Relaxed structures from a DFT study of these cases, among others:
- the reaction Cr(NMe2)* + F* + HNMe2(g) → Cr(NMe2)2* + HF(g) at a top Cr atom (originally bonded to 5 F) on CrF3(01-12) at its fivefold site
- the reaction Cr(NMe2)2* + F* → Cr vacancy + CrF(NMe2)2(g) at a top Cr atom (originally bonded to 5 F) on CrF3(01-12) at its fivefold site
- the reaction Cr* + 3 F* → Cr vacancy + CrF3(g) at a top Cr atom (originally bonded to 5 F) on CrF3(01-12) at its fivefold site
- the reaction Cr* + 3 F* + 2 HNMe2(g) → Cr vacancy + CrF(NMe2)2(g) + 2 HF(g) at a top Cr atom (originally bonded to 5 F) on CrF3(01-12) at its fivefold site
- the vacancy left by removing a top Cr atom (originally bonded to 5 F) and 3 F on CrF3(01-12) at its fivefold site
- the etch reaction CrF3(s) + 2 HNMe2(g) → CrF(NMe2)2(g) + 2 HF(g) of bulk CrF3 (R-3c)
- the reaction Cr(NMe2)* + F* + Ga(NMe2)3(g) → Cr(NMe2)2* + GaF(NMe2)2(g) at a top Cr atom (originally bonded to 5 F) on CrF3(01-12) at its fivefold site
- the reaction Cr* + 3 F* + 2 Ga(NMe2)3(g) → Cr vacancy + CrF(NMe2)2(g) + 2 GaF(NMe2)2(g) at a top Cr atom (originally bonded to 5 F) on CrF3(01-12) at its fivefold site

They can include metastable forms and reference structures, such as a clean host or a free molecule. Learned potentials proposed many of the starting structures, and made any amorphous part.

A slab (C2Cr30F89H6N), relaxed in r2SCAN+rVV10 with the first 35 atoms held:
128
Lattice="11.023 0 0 0.7029 11.5167 0 0 0 30" pbc="T T F"
F 10.505 0.51 6
F 6.237 2.813 6
F 1.968 5.116 6
F 8.722 7.419 6
F 4.454 9.723 6
F 7.786 0.97 7.193
F 1.768 1.295 7.165
F 3.517 3.273 7.193
F 8.522 3.598 7.165
F 10.272 5.576 7.193
F 4.253 5.902 7.165
F 6.003 7.88 7.193
F 11.008 8.205 7.165
F 1.734 10.183 7.193
F 6.739 10.508 7.166
Cr 0.154 0.328 7.63
Cr 6.909 2.632 7.63
Cr 2.64 4.935 7.63
Cr 9.395 7.238 7.63
Cr 5.126 9.542 7.63
Cr 3.521 1.508 7.804
Cr 10.276 3.811 7.804
Cr 6.007 6.115 7.804
Cr 1.739 8.418 7.804
Cr 8.493 10.721 7.804
F 5.362 1.619 8.185
F 10.344 1.972 8.191
F 1.093 3.922 8.186
F 6.075 4.276 8.191
F 7.848 6.226 8.186
F 1.807 6.579 8.191
F 3.579 8.529 8.186
F 8.561 8.882 8.191
F 10.333 10.832 8.186
F 4.292 11.186 8.191
F 0.873 0.161 9.472
F 3.036 1.969 9.521
F 7.621 2.467 9.472
F 9.774 4.281 9.508
F 3.328 4.791 9.501
F 5.504 6.579 9.512
F 10.121 7.073 9.463
F 1.279 8.868 9.536
F 5.834 9.384 9.479
F 7.999 11.187 9.515
F 0.352 2.483 10.747
F 9.593 9.397 10.746
F 4.621 0.191 10.783
F 9.559 0.486 10.757
F 5.282 2.793 10.77
F 7.094 4.788 10.765
F 1.009 5.104 10.782
F 2.84 7.098 10.807
F 7.765 7.392 10.75
F 3.502 9.699 10.81
Cr 0.379 0.634 11.216
Cr 7.125 2.936 11.215
Cr 9.61 7.544 11.199
Cr 5.35 9.855 11.226
Cr 3.752 1.804 11.319
Cr 10.507 4.091 11.286
Cr 2.846 5.252 11.268
Cr 6.229 6.401 11.295
Cr 8.735 11.007 11.298
Cr 1.975 8.698 11.352
F 8.949 3.089 11.738
F 9.609 5.713 11.73
F 2.195 0.803 11.764
F 7.145 1.111 11.759
F 2.861 3.417 11.778
F 4.677 5.414 11.779
F 11.422 7.712 11.772
F 5.36 8.028 11.762
F 7.175 10.013 11.756
F 1.082 10.327 11.767
F 10.861 1.148 13.004
F 6.571 3.432 13.008
F 11.194 3.896 13.019
F 6.888 6.247 13.043
F 9.065 8.086 12.972
F 4.813 10.366 13.019
F 9.419 10.859 13.039
F 4.416 1.671 13.07
F 2.311 5.762 13.061
F 2.621 8.512 13.121
F 8.812 4.213 14.229
F 10.62 6.233 14.183
F 6.414 8.63 14.328
F 2.158 10.91 14.256
F 7.078 11.18 14.304
F 8.166 1.685 14.383
F 2.077 1.956 14.362
F 3.885 4.04 14.406
F 4.539 6.63 14.418
F 11.377 8.822 14.401
Cr 0.525 0.957 14.702
Cr 7.247 3.298 14.71
Cr 9.779 7.867 14.656
Cr 5.51 10.245 14.713
Cr 10.626 4.398 14.826
Cr 2.922 5.678 14.845
Cr 3.905 2.201 14.921
Cr 6.416 6.777 14.873
Cr 8.905 11.337 14.891
Cr 2.177 9.073 14.993
F 8.301 6.894 15.241
F 10.725 2.536 15.339
F 1.437 4.627 15.348
F 8.999 9.445 15.328
F 10.772 11.504 15.317
F 4.023 0.301 15.366
F 5.777 2.36 15.373
F 6.49 4.902 15.351
F 4.057 9.274 15.38
N 2.166 7.226 15.914
H 11.05 7.05 16.109
F 10.016 4.841 16.448
F 7.665 0.217 16.537
F 3.384 2.631 16.568
F 6.096 7.291 16.557
F 1.732 9.83 16.56
H 3.559 5.781 16.713
C 0.933 7.078 16.719
H 4.163 7.451 16.684
C 3.256 6.88 16.831
H 0.907 6.124 17.246
H 0.865 7.913 17.417
H 2.946 6.899 17.876

A slab (C2Cr30F89H6N, net moment 1.7 μB), relaxed in r2SCAN+rVV10 with the first 35 atoms held:
128
Lattice="11.023 0 0 0.7029 11.5167 0 0 0 30" pbc="T T F"
F 10.505 0.51 6
F 6.237 2.813 6
F 1.968 5.116 6
F 8.722 7.419 6
F 4.454 9.723 6
F 7.786 0.97 7.193
F 1.768 1.295 7.165
F 3.517 3.273 7.193
F 8.522 3.598 7.165
F 10.272 5.576 7.193
F 4.253 5.902 7.165
F 6.003 7.88 7.193
F 11.008 8.205 7.165
F 1.734 10.183 7.193
F 6.739 10.508 7.166
Cr 0.154 0.328 7.63
Cr 6.909 2.632 7.63
Cr 2.64 4.935 7.63
Cr 9.395 7.238 7.63
Cr 5.126 9.542 7.63
Cr 3.521 1.508 7.804
Cr 10.276 3.811 7.804
Cr 6.007 6.115 7.804
Cr 1.739 8.418 7.804
Cr 8.493 10.721 7.804
F 5.362 1.619 8.185
F 10.344 1.972 8.191
F 1.093 3.922 8.186
F 6.075 4.276 8.191
F 7.848 6.226 8.186
F 1.807 6.579 8.191
F 3.579 8.529 8.186
F 8.561 8.882 8.191
F 10.333 10.832 8.186
F 4.292 11.186 8.191
F 0.866 0.159 9.477
F 3.034 1.966 9.521
F 7.623 2.468 9.477
F 9.772 4.293 9.509
F 3.322 4.799 9.504
F 5.523 6.577 9.523
F 10.11 7.079 9.481
F 1.239 8.873 9.517
F 5.848 9.377 9.472
F 8.001 11.182 9.521
F 0.338 2.479 10.73
F 4.619 0.182 10.773
F 9.546 0.487 10.777
F 5.284 2.787 10.766
F 7.114 4.797 10.767
F 1.023 5.108 10.794
F 2.837 7.097 10.819
F 7.775 7.395 10.774
F 9.584 9.399 10.78
F 3.501 9.7 10.752
Cr 0.37 0.644 11.216
Cr 7.127 2.946 11.221
Cr 9.617 7.544 11.222
Cr 5.342 9.846 11.208
Cr 3.755 1.798 11.312
Cr 10.514 4.098 11.288
Cr 2.858 5.245 11.293
Cr 6.242 6.397 11.311
Cr 1.966 8.71 11.301
Cr 8.717 11.011 11.311
F 2.191 0.801 11.763
F 7.131 1.116 11.766
F 8.941 3.115 11.773
F 2.874 3.403 11.783
F 4.704 5.394 11.774
F 9.642 5.729 11.794
F 11.431 7.723 11.782
F 5.358 8.025 11.764
F 7.158 10.015 11.77
F 1.082 10.335 11.76
F 10.836 1.146 13.017
F 6.575 3.467 12.999
F 11.201 3.883 12.985
F 9.053 8.051 13.015
F 2.641 8.6 13.044
F 4.792 10.359 12.998
F 4.416 1.663 13.075
F 2.41 5.661 13.11
F 6.918 6.251 13.07
F 9.366 10.854 13.073
F 8.154 1.705 14.33
F 2.045 1.969 14.307
F 4.585 6.576 14.349
F 6.411 8.609 14.324
F 11.276 8.937 14.314
F 2.125 10.941 14.352
F 7.021 11.172 14.372
F 3.923 3.979 14.545
F 8.813 4.251 14.551
F 10.638 6.354 14.552
Cr 0.484 1.011 14.723
Cr 7.212 3.287 14.737
Cr 9.718 7.966 14.719
Cr 5.456 10.184 14.697
Cr 3.861 2.106 14.918
Cr 10.714 4.433 14.896
Cr 6.398 6.772 14.893
Cr 2.095 9.087 14.858
Cr 8.861 11.394 14.907
Cr 3.056 5.616 14.971
F 10.031 0.036 15.345
F 3.936 0.219 15.34
F 2.101 7.229 15.254
F 3.977 9.206 15.319
F 5.73 2.306 15.387
F 6.47 4.905 15.397
F 8.269 6.97 15.38
F 8.92 9.526 15.399
F 10.754 2.56 15.467
F 1.5 4.659 15.491
F 7.663 0.371 16.547
F 5.917 7.282 16.55
F 1.594 9.489 16.531
F 3.247 2.369 16.579
N 3.601 5.704 16.838
H 4.857 4.026 16.858
H 3.557 7.711 17.357
C 4.462 4.78 17.521
H 2.035 6.872 17.585
C 3.115 6.767 17.687
H 5.272 5.349 17.988
H 3.882 4.285 18.308
H 3.389 6.584 18.725

A slab (C2Cr30F89H6N, net moment 2 μB), relaxed in r2SCAN+rVV10 with the first 35 atoms held:
128
Lattice="11.023 0 0 0.7029 11.5167 0 0 0 30" pbc="T T F"
F 10.505 0.51 6
F 6.237 2.813 6
F 1.968 5.116 6
F 8.722 7.419 6
F 4.454 9.723 6
F 7.786 0.97 7.193
F 1.768 1.295 7.165
F 3.517 3.273 7.193
F 8.522 3.598 7.165
F 10.272 5.576 7.193
F 4.253 5.902 7.165
F 6.003 7.88 7.193
F 11.008 8.205 7.165
F 1.734 10.183 7.193
F 6.739 10.508 7.166
Cr 0.154 0.328 7.63
Cr 6.909 2.632 7.63
Cr 2.64 4.935 7.63
Cr 9.395 7.238 7.63
Cr 5.126 9.542 7.63
Cr 3.521 1.508 7.804
Cr 10.276 3.811 7.804
Cr 6.007 6.115 7.804
Cr 1.739 8.418 7.804
Cr 8.493 10.721 7.804
F 5.362 1.619 8.185
F 10.344 1.972 8.191
F 1.093 3.922 8.186
F 6.075 4.276 8.191
F 7.848 6.226 8.186
F 1.807 6.579 8.191
F 3.579 8.529 8.186
F 8.561 8.882 8.191
F 10.333 10.832 8.186
F 4.292 11.186 8.191
F 0.869 0.167 9.477
F 3.037 1.959 9.527
F 7.624 2.456 9.473
F 9.787 4.286 9.513
F 3.317 4.789 9.502
F 5.501 6.59 9.507
F 10.118 7.084 9.477
F 1.251 8.876 9.521
F 5.842 9.384 9.479
F 8.001 11.181 9.52
F 7.104 4.774 10.721
F 7.782 7.407 10.733
F 4.613 0.18 10.796
F 9.55 0.488 10.771
F 0.348 2.491 10.764
F 5.279 2.78 10.772
F 1.02 5.106 10.829
F 2.843 7.101 10.812
F 9.592 9.403 10.775
F 3.506 9.696 10.77
Cr 0.371 0.642 11.216
Cr 7.122 2.94 11.209
Cr 9.61 7.548 11.217
Cr 5.348 9.839 11.224
Cr 3.749 1.797 11.323
Cr 10.504 4.104 11.298
Cr 2.874 5.251 11.29
Cr 6.257 6.392 11.283
Cr 1.97 8.707 11.311
Cr 8.722 11.009 11.308
F 8.941 3.103 11.748
F 2.186 0.802 11.779
F 7.132 1.113 11.764
F 2.873 3.409 11.794
F 4.712 5.396 11.77
F 9.615 5.723 11.755
F 11.428 7.721 11.775
F 5.385 8.024 11.787
F 7.166 10.013 11.775
F 1.084 10.337 11.761
F 10.839 1.146 13.009
F 6.561 3.436 13.009
F 6.963 6.202 12.971
F 9.041 8.054 13.017
F 4.798 10.335 13.023
F 4.395 1.661 13.093
F 11.14 3.919 13.05
F 2.461 5.719 13.093
F 2.645 8.605 13.06
F 9.376 10.84 13.065
F 8.159 1.663 14.308
F 8.788 4.238 14.314
F 10.631 6.303 14.307
F 11.288 8.917 14.28
F 2.048 1.979 14.378
F 2.12 10.943 14.395
F 7.02 11.16 14.369
F 3.942 4.012 14.522
F 6.391 8.632 14.604
Cr 0.47 1.018 14.72
Cr 7.242 3.251 14.702
F 4.559 6.579 14.659
Cr 9.751 7.916 14.706
Cr 5.432 10.223 14.738
Cr 3.882 2.154 14.94
Cr 10.614 4.454 14.859
Cr 6.466 6.714 14.943
Cr 2.082 9.077 14.879
Cr 8.865 11.35 14.902
Cr 2.983 5.592 14.98
F 10.03 0.028 15.342
F 1.428 4.557 15.268
F 2.031 7.21 15.271
F 3.93 0.274 15.375
F 5.766 2.301 15.374
F 10.665 2.581 15.362
F 8.337 6.955 15.449
F 3.953 9.248 15.386
F 8.971 9.487 15.399
F 6.562 4.822 15.458
F 7.652 0.318 16.54
F 10.144 4.936 16.525
F 1.542 9.448 16.547
F 3.357 2.507 16.616
H 5.111 4.612 16.906
N 3.226 5.509 16.897
H 1.198 5.58 17.388
C 4.382 5.023 17.592
C 2.155 5.972 17.745
H 2.096 7.065 17.676
H 4.823 5.85 18.166
H 4.076 4.248 18.3
H 2.323 5.675 18.78

A slab (C2Cr30F89H6N, net moment 2 μB), relaxed in r2SCAN+rVV10 with the first 35 atoms held:
128
Lattice="11.023 0 0 0.7029 11.5167 0 0 0 30" pbc="T T F"
F 10.505 0.51 6
F 6.237 2.813 6
F 1.968 5.116 6
F 8.722 7.419 6
F 4.454 9.723 6
F 7.786 0.97 7.193
F 1.768 1.295 7.165
F 3.517 3.273 7.193
F 8.522 3.598 7.165
F 10.272 5.576 7.193
F 4.253 5.902 7.165
F 6.003 7.88 7.193
F 11.008 8.205 7.165
F 1.734 10.183 7.193
F 6.739 10.508 7.166
Cr 0.154 0.328 7.63
Cr 6.909 2.632 7.63
Cr 2.64 4.935 7.63
Cr 9.395 7.238 7.63
Cr 5.126 9.542 7.63
Cr 3.521 1.508 7.804
Cr 10.276 3.811 7.804
Cr 6.007 6.115 7.804
Cr 1.739 8.418 7.804
Cr 8.493 10.721 7.804
F 5.362 1.619 8.185
F 10.344 1.972 8.191
F 1.093 3.922 8.186
F 6.075 4.276 8.191
F 7.848 6.226 8.186
F 1.807 6.579 8.191
F 3.579 8.529 8.186
F 8.561 8.882 8.191
F 10.333 10.832 8.186
F 4.292 11.186 8.191
F 0.871 0.176 9.481
F 3.042 1.962 9.528
F 7.622 2.47 9.479
F 9.786 4.278 9.517
F 3.322 4.788 9.495
F 5.519 6.575 9.52
F 10.11 7.068 9.475
F 1.244 8.879 9.515
F 5.843 9.378 9.477
F 7.984 11.196 9.508
F 9.559 0.496 10.745
F 9.582 9.387 10.724
F 4.623 0.186 10.782
F 0.35 2.493 10.778
F 5.286 2.78 10.778
F 7.107 4.787 10.78
F 1.015 5.101 10.814
F 2.837 7.096 10.804
F 7.768 7.397 10.769
F 3.507 9.703 10.763
Cr 0.368 0.642 11.223
Cr 7.128 2.932 11.221
Cr 9.612 7.552 11.213
Cr 5.351 9.849 11.219
Cr 3.754 1.793 11.324
Cr 10.503 4.103 11.306
Cr 2.863 5.245 11.28
Cr 6.238 6.398 11.307
Cr 1.97 8.711 11.299
Cr 8.735 11.003 11.287
F 2.191 0.799 11.777
F 7.157 1.116 11.788
F 8.944 3.102 11.767
F 2.876 3.404 11.787
F 4.703 5.39 11.768
F 9.613 5.725 11.762
F 11.429 7.724 11.765
F 5.356 8.024 11.764
F 7.163 10.023 11.777
F 1.083 10.334 11.754
F 10.837 1.129 13.034
F 6.567 3.419 13.022
F 9.05 8.069 13.005
F 2.641 8.607 13.043
F 4.817 10.379 13.014
F 9.427 10.812 12.979
F 4.424 1.659 13.09
F 11.146 3.918 13.057
F 2.423 5.687 13.075
F 6.891 6.247 13.069
F 2.07 1.969 14.319
F 8.795 4.255 14.336
F 10.638 6.301 14.279
F 6.393 8.616 14.32
F 11.272 8.917 14.302
F 4.561 6.571 14.423
F 2.123 10.938 14.399
F 3.938 3.985 14.519
F 8.155 1.706 14.582
F 7.027 11.14 14.628
Cr 0.499 1.025 14.737
Cr 7.226 3.313 14.728
Cr 9.739 7.897 14.699
Cr 5.428 10.177 14.731
Cr 3.881 2.123 14.934
Cr 10.638 4.468 14.868
Cr 3.012 5.594 14.944
Cr 6.394 6.786 14.897
Cr 2.078 9.067 14.864
Cr 8.942 11.307 14.96
F 2.046 7.199 15.224
F 1.451 4.585 15.302
F 8.272 6.92 15.318
F 3.951 9.189 15.324
F 3.924 0.233 15.374
F 5.759 2.342 15.432
F 10.719 2.6 15.386
F 6.492 4.916 15.378
F 10.103 0.06 15.478
F 9 9.427 15.497
F 10.157 4.981 16.52
F 1.574 9.418 16.548
F 3.294 2.438 16.596
F 5.947 7.31 16.555
N 3.337 5.56 16.85
H 5.024 4.331 16.862
H 1.357 5.843 17.431
C 4.411 4.906 17.541
H 2.381 7.268 17.566
C 2.36 6.182 17.711
H 5.024 5.679 18.021
H 3.993 4.248 18.307
H 2.56 5.942 18.755

A slab (C4Cr30F88H12N2, net moment 1.2 μB), relaxed in r2SCAN+rVV10 with the first 35 atoms held:
136
Lattice="11.023 0 0 0.7029 11.5167 0 0 0 30" pbc="T T F"
F 10.505 0.51 6
F 6.237 2.813 6
F 1.968 5.116 6
F 8.722 7.419 6
F 4.454 9.723 6
F 7.786 0.97 7.193
F 1.768 1.295 7.165
F 3.517 3.273 7.193
F 8.522 3.598 7.165
F 10.272 5.576 7.193
F 4.253 5.902 7.165
F 6.003 7.88 7.193
F 11.008 8.205 7.165
F 1.734 10.183 7.193
F 6.739 10.508 7.166
Cr 0.154 0.328 7.63
Cr 6.909 2.632 7.63
Cr 2.64 4.935 7.63
Cr 9.395 7.238 7.63
Cr 5.126 9.542 7.63
Cr 3.521 1.508 7.804
Cr 10.276 3.811 7.804
Cr 6.007 6.115 7.804
Cr 1.739 8.418 7.804
Cr 8.493 10.721 7.804
F 5.362 1.619 8.185
F 10.344 1.972 8.191
F 1.093 3.922 8.186
F 6.075 4.276 8.191
F 7.848 6.226 8.186
F 1.807 6.579 8.191
F 3.579 8.529 8.186
F 8.561 8.882 8.191
F 10.333 10.832 8.186
F 4.292 11.186 8.191
F 0.876 0.165 9.469
F 3.047 1.962 9.53
F 7.626 2.459 9.471
F 9.775 4.297 9.51
F 5.506 6.57 9.518
F 10.125 7.068 9.463
F 1.242 8.871 9.516
F 5.856 9.377 9.462
F 7.995 11.191 9.514
F 3.281 4.822 9.551
F 9.549 0.494 10.748
F 0.35 2.498 10.714
F 7.1 4.78 10.75
F 7.767 7.377 10.74
F 9.587 9.401 10.729
F 3.509 9.701 10.742
F 4.621 0.188 10.792
F 5.282 2.783 10.779
F 1.017 5.131 10.844
F 2.832 7.094 10.882
Cr 0.369 0.659 11.209
Cr 7.129 2.933 11.208
Cr 9.61 7.549 11.198
Cr 5.353 9.843 11.197
Cr 3.749 1.801 11.331
Cr 10.513 4.101 11.282
Cr 6.238 6.386 11.298
Cr 1.967 8.726 11.3
Cr 8.734 11.006 11.292
Cr 2.848 5.248 11.37
F 7.172 10.008 11.747
F 1.081 10.35 11.748
F 2.188 0.814 11.785
F 7.142 1.108 11.763
F 8.945 3.106 11.752
F 2.86 3.397 11.81
F 4.703 5.389 11.8
F 9.623 5.724 11.765
F 11.422 7.747 11.775
F 5.367 8.019 11.751
F 9.03 8.09 12.947
F 10.85 1.178 12.976
F 6.575 3.45 13
F 11.234 3.872 12.988
F 6.926 6.198 13.045
F 2.668 8.636 13.032
F 4.818 10.348 12.987
F 9.415 10.839 13.04
F 4.38 1.714 13.115
F 2.425 5.574 13.253
F 10.702 6.351 14.241
F 8.211 1.68 14.283
F 6.451 8.538 14.267
F 11.334 8.982 14.304
F 2.184 11.006 14.316
F 7.081 11.122 14.302
F 8.844 4.257 14.375
F 4.625 6.465 14.458
F 2.103 2.01 14.566
Cr 9.782 7.955 14.647
Cr 0.487 1.039 14.736
Cr 7.296 3.269 14.674
Cr 5.532 10.126 14.658
Cr 10.78 4.499 14.8
Cr 2.152 9.177 14.828
F 3.795 3.954 14.902
Cr 6.462 6.714 14.872
Cr 8.902 11.358 14.874
Cr 3.97 2.053 15.02
Cr 2.977 5.653 15.206
F 2.175 7.339 15.248
F 10.046 0.029 15.345
F 4.039 0.158 15.31
F 5.853 2.272 15.342
F 8.361 6.888 15.289
F 4.037 9.198 15.302
F 10.695 2.637 15.384
F 6.558 4.847 15.413
F 8.96 9.494 15.379
N 1.195 5.017 16.133
H 0.448 7.018 16.401
F 7.675 0.341 16.508
F 6.122 7.291 16.549
F 1.667 9.587 16.514
H 1.91 3.081 16.65
F 3.669 2.125 16.791
C 0.465 6.055 16.905
N 3.686 5.901 16.993
C 1.404 3.922 17.1
H 4.606 4.013 17.122
H 10.457 5.725 17.108
H 2.726 7.752 17.36
H 0.445 3.585 17.51
C 4.567 4.961 17.644
H 5.561 5.418 17.689
C 3.477 7.094 17.782
H 4.433 7.627 17.826
H 2.012 4.268 17.94
H 0.934 6.211 17.881
H 4.229 4.798 18.672
H 3.207 6.808 18.805

A slab (C4Cr30F88H12N2, net moment 1.5 μB), relaxed in r2SCAN+rVV10 with the first 35 atoms held:
136
Lattice="11.023 0 0 0.7029 11.5167 0 0 0 30" pbc="T T F"
F 10.505 0.51 6
F 6.237 2.813 6
F 1.968 5.116 6
F 8.722 7.419 6
F 4.454 9.723 6
F 7.786 0.97 7.193
F 1.768 1.295 7.165
F 3.517 3.273 7.193
F 8.522 3.598 7.165
F 10.272 5.576 7.193
F 4.253 5.902 7.165
F 6.003 7.88 7.193
F 11.008 8.205 7.165
F 1.734 10.183 7.193
F 6.739 10.508 7.166
Cr 0.154 0.328 7.63
Cr 6.909 2.632 7.63
Cr 2.64 4.935 7.63
Cr 9.395 7.238 7.63
Cr 5.126 9.542 7.63
Cr 3.521 1.508 7.804
Cr 10.276 3.811 7.804
Cr 6.007 6.115 7.804
Cr 1.739 8.418 7.804
Cr 8.493 10.721 7.804
F 5.362 1.619 8.185
F 10.344 1.972 8.191
F 1.093 3.922 8.186
F 6.075 4.276 8.191
F 7.848 6.226 8.186
F 1.807 6.579 8.191
F 3.579 8.529 8.186
F 8.561 8.882 8.191
F 10.333 10.832 8.186
F 4.292 11.186 8.191
F 0.884 0.161 9.468
F 3.028 1.974 9.52
F 7.622 2.469 9.468
F 9.785 4.291 9.509
F 5.525 6.57 9.524
F 10.119 7.067 9.467
F 1.229 8.887 9.511
F 5.862 9.379 9.462
F 8.006 11.183 9.521
F 3.271 4.801 9.555
F 0.353 2.483 10.744
F 5.275 2.793 10.748
F 3.518 9.707 10.721
F 4.619 0.197 10.765
F 9.565 0.473 10.752
F 7.1 4.79 10.783
F 2.833 7.085 10.785
F 7.773 7.388 10.778
F 9.596 9.392 10.753
F 1.008 5.117 10.878
Cr 0.384 0.632 11.205
Cr 7.115 2.934 11.216
Cr 9.622 7.54 11.202
Cr 5.353 9.856 11.193
Cr 3.751 1.813 11.31
Cr 10.5 4.086 11.288
Cr 6.233 6.397 11.318
Cr 1.988 8.704 11.276
Cr 8.739 11.002 11.302
Cr 2.85 5.27 11.369
F 8.946 3.075 11.726
F 9.602 5.708 11.738
F 2.198 0.804 11.769
F 7.146 1.102 11.758
F 2.873 3.415 11.828
F 4.697 5.41 11.805
F 11.436 7.725 11.761
F 5.363 8.035 11.753
F 7.173 10.013 11.756
F 1.116 10.334 11.77
F 10.839 1.111 12.995
F 6.542 3.407 12.984
F 11.17 3.853 13.024
F 9.067 8.077 12.982
F 2.741 8.532 12.96
F 4.824 10.363 12.989
F 9.436 10.839 13.05
F 4.436 1.662 13.062
F 6.829 6.235 13.103
F 2.473 5.78 13.225
F 10.627 6.216 14.143
F 8.782 4.203 14.196
F 2.071 1.952 14.306
F 6.446 8.571 14.34
F 11.394 8.801 14.346
F 7.124 11.136 14.305
F 8.183 1.635 14.389
F 3.86 3.975 14.529
F 2.161 10.913 14.481
Cr 9.81 7.843 14.644
Cr 0.512 0.986 14.69
Cr 7.243 3.252 14.724
Cr 5.552 10.193 14.661
Cr 10.572 4.389 14.788
F 4.549 6.546 14.811
Cr 2.236 8.939 14.848
Cr 3.899 2.115 14.895
Cr 8.938 11.307 14.902
Cr 6.453 6.744 14.962
Cr 2.942 5.578 15.206
F 4.047 0.228 15.313
F 10.683 2.542 15.34
F 1.351 4.59 15.32
F 8.347 6.866 15.255
F 4.092 9.254 15.329
F 5.748 2.315 15.416
F 6.555 4.88 15.431
F 9.057 9.418 15.361
F 10.806 11.489 15.384
H 11.117 6.75 16.095
N 2.159 7.326 16.113
F 10.015 4.861 16.44
F 7.699 0.178 16.561
F 3.3 2.306 16.586
C 0.804 7.31 16.705
F 6.21 7.323 16.656
H 11.472 8.332 16.907
N 3.28 4.971 17.036
H 4.094 7.676 16.962
H 5.036 3.901 17.169
C 3.046 7.753 17.23
H 5.235 5.652 17.344
H 1.242 4.637 17.492
H 2.836 8.795 17.509
C 4.596 4.807 17.596
H 0.786 6.787 17.663
C 2.229 4.54 17.93
H 2.855 7.149 18.121
H 2.413 3.492 18.179
H 4.539 4.682 18.679
H 2.295 5.118 18.859

A slab (C4Cr30F88H12N2, net moment 1.3 μB), relaxed in r2SCAN+rVV10 with the first 35 atoms held:
136
Lattice="11.023 0 0 0.7029 11.5167 0 0 0 30" pbc="T T F"
F 10.505 0.51 6
F 6.237 2.813 6
F 1.968 5.116 6
F 8.722 7.419 6
F 4.454 9.723 6
F 7.786 0.97 7.193
F 1.768 1.295 7.165
F 3.517 3.273 7.193
F 8.522 3.598 7.165
F 10.272 5.576 7.193
F 4.253 5.902 7.165
F 6.003 7.88 7.193
F 11.008 8.205 7.165
F 1.734 10.183 7.193
F 6.739 10.508 7.166
Cr 0.154 0.328 7.63
Cr 6.909 2.632 7.63
Cr 2.64 4.935 7.63
Cr 9.395 7.238 7.63
Cr 5.126 9.542 7.63
Cr 3.521 1.508 7.804
Cr 10.276 3.811 7.804
Cr 6.007 6.115 7.804
Cr 1.739 8.418 7.804
Cr 8.493 10.721 7.804
F 5.362 1.619 8.185
F 10.344 1.972 8.191
F 1.093 3.922 8.186
F 6.075 4.276 8.191
F 7.848 6.226 8.186
F 1.807 6.579 8.191
F 3.579 8.529 8.186
F 8.561 8.882 8.191
F 10.333 10.832 8.186
F 4.292 11.186 8.191
F 0.883 0.171 9.469
F 3.046 1.965 9.531
F 7.604 2.47 9.48
F 9.798 4.287 9.52
F 5.467 6.581 9.499
F 10.136 7.07 9.455
F 1.248 8.873 9.52
F 5.852 9.375 9.463
F 7.995 11.189 9.513
F 3.282 4.816 9.552
F 7.093 4.773 10.73
F 7.765 7.385 10.673
F 9.591 9.406 10.724
F 4.614 0.186 10.791
F 9.559 0.495 10.751
F 0.371 2.511 10.761
F 5.275 2.788 10.793
F 3.504 9.689 10.757
F 1.015 5.126 10.863
F 2.826 7.094 10.879
Cr 0.376 0.654 11.202
Cr 9.593 7.556 11.183
Cr 5.351 9.842 11.198
Cr 3.754 1.802 11.334
Cr 7.12 2.937 11.254
Cr 10.506 4.108 11.294
Cr 6.242 6.387 11.251
Cr 1.957 8.718 11.31
Cr 8.733 11.009 11.295
Cr 2.857 5.248 11.36
F 8.973 3.085 11.728
F 9.614 5.722 11.731
F 7.17 10.007 11.747
F 2.186 0.809 11.784
F 7.139 1.096 11.763
F 2.863 3.403 11.822
F 4.7 5.411 11.806
F 11.408 7.748 11.776
F 5.386 8.024 11.762
F 1.081 10.351 11.751
F 6.988 6.222 12.939
F 8.988 8.08 12.919
F 10.863 1.183 12.984
F 6.608 3.388 13.025
F 4.793 10.334 12.986
F 9.42 10.839 13.039
F 4.378 1.688 13.113
F 11.245 3.941 13.074
F 2.64 8.613 13.055
F 2.397 5.609 13.234
F 8.826 4.352 14.093
F 10.622 6.298 14.207
F 8.239 1.659 14.283
F 11.312 8.945 14.317
F 2.16 10.982 14.329
F 7.061 11.145 14.276
F 2.106 1.968 14.549
F 4.531 6.541 14.519
F 6.428 8.576 14.473
Cr 0.481 1.021 14.702
Cr 10.612 4.471 14.75
Cr 9.727 7.945 14.655
Cr 5.506 10.187 14.662
Cr 7.403 3.288 14.819
F 3.763 3.971 14.825
Cr 6.434 6.669 14.779
Cr 2.117 9.149 14.854
Cr 8.887 11.371 14.876
Cr 4.009 2.082 15.012
Cr 2.911 5.63 15.152
F 10.058 0.03 15.341
F 4.017 0.198 15.334
F 10.656 2.626 15.252
F 6.446 4.871 15.333
F 2.092 7.308 15.305
F 4.012 9.232 15.332
F 5.858 2.285 15.375
F 8.291 6.909 15.386
F 8.943 9.494 15.377
N 1.108 4.893 16.006
F 8.313 3.413 16.39
H 11.333 6.856 16.381
F 7.624 0.233 16.52
H 1.879 2.976 16.52
F 1.64 9.564 16.54
H 10.189 5.503 16.689
C 11.258 5.834 16.743
F 3.672 2.194 16.778
N 3.627 5.842 16.949
C 1.335 3.79 16.969
H 4.756 4.064 16.98
H 4.109 7.819 17.343
H 0.384 3.426 17.367
C 4.583 4.955 17.565
H 2.419 7.466 17.553
H 5.528 5.494 17.714
C 3.412 7.053 17.709
H 1.931 4.158 17.808
H 0.456 5.819 17.812
H 4.219 4.673 18.559
H 3.611 6.883 18.768
